DFT results

compound, case, method, vertical position of Sb above the clean surface's outermost atoms [Å], off-site displacement of Sb [Å], minimum Sb–Si interatomic distance [Å], minimum Sb–Ti interatomic distance [Å], QTAIM charge of Sb [e], maximum relaxation distance of any host atom [Å]
Sb substituting for one Si atom at a depth of 0.7 Å in Si/Ti-terminated TiSi(210), axis convention b < c < a, rev-vdW-DF2, -0.08, 0.60, 2.56, 2.59, -0.86, 0.19